DFT results

a hydrogen-like model (on r²SCAN's band mass) run on rutile tin(IV) oxide, fluorine replacing oxygen (remark: a hydrogen-like estimate) finished: depth of the donor charge transition level from the CBM = 0.03 eV, min(E_T − E_V, E_C − E_T) for the deepest defect level = 0.03 eV
a hydrogen-like model (on r²SCAN's band mass) run on zinc blende cadmium monosulfide (F4̄3m), gallium at an interstitial site (remark: a hydrogen-like estimate) finished: depth of the donor charge transition level from the CBM = 0.03 eV
r²SCAN, against HSE06's band edges run on ordered Ga₀.₅Al₁.₅O₃ (R3̄), phosphorus at an interstitial site finished: depth of the donor charge transition level from the CBM = 2.14 eV, acceptor CTL w.r.t. VBM = 4.74 eV, min(E_T − E_V, E_C − E_T) for the deepest defect level = 3.26 eV
a hydrogen-like model (on r²SCAN's band mass) run on Sr₂BaO₃ (P3̄m1), chlorine replacing oxygen (remark: a hydrogen-like estimate) finished: depth of the donor charge transition level from the CBM = 0.01 eV, min(E_T − E_V, E_C − E_T) for the deepest defect level = 0.01 eV
r²SCAN, against HSE06's band edges run on ordered Sn₀.₇₅Ge₀.₂₅O₂ (Immm), fluorine at an interstitial site finished: depth of the donor charge transition level from the CBM = 0.99 eV, acceptor CTL w.r.t. VBM = 1.89 eV, min(E_T − E_V, E_C − E_T) for the deepest defect level = 0.99 eV
r²SCAN, against HSE06's band edges run on zinc carbodiimide (I4̄2d), lithium at an interstitial site finished: depth of the donor charge transition level from the CBM = 1.18 eV, min(E_T − E_V, E_C − E_T) for the deepest defect level = 1.18 eV
r²SCAN, against HSE06's band edges run on Hf3TiO8 (I-42m), Y on Hf's site finished: depth of the donor charge transition level from the CBM = 4.50 eV, acceptor CTL w.r.t. VBM = 0.65 eV, min(E_T − E_V, E_C − E_T) for the deepest defect level = 0.65 eV, defect PL peak position = 3.37 eV, classical capture barrier = 2.38 eV
r²SCAN, against HSE06's band edges run on Ta₃Bi₇O₁₈ (C2/m), iron replacing bismuth finished: depth of the donor charge transition level from the CBM = 3.12 eV, acceptor CTL w.r.t. VBM = 2.12 eV, min(E_T − E_V, E_C − E_T) for the deepest defect level = 1.42 eV
r²SCAN+rVV10, against HSE06's band edges run on cinnabar (mercury(II) sulfide) (P3₂21), potassium at an interstitial site finished: depth of the donor charge transition level from the CBM = 0.31 eV, acceptor CTL w.r.t. VBM = 1.92 eV
r²SCAN+rVV10, against HSE06's band edges run on divanadium pentoxide (C2/m), chromium replacing vanadium finished: depth of the donor charge transition level from the CBM = 1.74 eV, acceptor CTL w.r.t. VBM = 3.00 eV, min(E_T − E_V, E_C − E_T) for the deepest defect level = 1.40 eV
r²SCAN, against HSE06's band edges run on ordered Ga₀.₂₅Al₀.₇₅P (P4̄3m), vanadium replacing aluminum finished: depth of the donor charge transition level from the CBM = 1.93 eV, acceptor CTL w.r.t. VBM = 2.13 eV, min(E_T − E_V, E_C − E_T) for the deepest defect level = 0.38 eV
r²SCAN, against HSE06's band edges run on beta-triboron silicide, iron at an interstitial site finished: depth of the donor charge transition level from the CBM = 0.45 eV, min(E_T − E_V, E_C − E_T) for the deepest defect level = 0.63 eV
a hydrogen-like model (on r²SCAN's band mass) run on PdSe2 (C2/c), interstitial Br (remark: a hydrogen-like estimate) finished: depth of the donor charge transition level from the CBM = 0.01 eV, min(E_T − E_V, E_C − E_T) for the deepest defect level = 0.01 eV
r²SCAN, against HSE06's band edges run on NbSb₃O₈ (P1), germanium replacing antimony finished: depth of the donor charge transition level from the CBM = 1.83 eV, acceptor CTL w.r.t. VBM = 1.37 eV, min(E_T − E_V, E_C − E_T) for the deepest defect level = 1.37 eV
r²SCAN+rVV10, against HSE06's band edges run on ordered Sb₂Se₂.₂₅S₀.₇₅ (P1̄), copper at an interstitial site finished: depth of the donor charge transition level from the CBM = 0.35 eV, acceptor CTL w.r.t. VBM = 1.14 eV, min(E_T − E_V, E_C − E_T) for the deepest defect level = 0.35 eV
r²SCAN, against HSE06's band edges run on HgCuAgSiSe₄ (I4̄), selenium interstitial finished: depth of the donor charge transition level from the CBM = 0.65 eV, min(E_T − E_V, E_C − E_T) for the deepest defect level = 0.20 eV